Calculated properties

At the r²SCAN level, quaternary Heusler VMnCoAl (F-43m) shows a bulk modulus of 229 GPa.
According to r²SCAN, TaCrGe (P6̄2m, hexagonal) has a bulk modulus of 156 GPa.